DFT results

crystal, symmetry, system, theory, cell parameter a [Å], ρ_calc [g/cm³], nearest-neighbor distance averaged over all atoms [Å], d_min(S–first shell) [Å], maximum first-shell S–neighbour separation r_max [Å], relative volume change [%], experiment
zinc-blende ZnS, F-43m, at 6 GPa, PBE, 5.314, 4.313, 2.301, 2.301, 2.301, -7.038, "ZnS (F-43m) at ambient pressure: density 4080 kg/m³ (polycrystal, standard CVD); ZnS (cubic, F-43m) at ambient pressure: a = 5.41 Å (300 K)"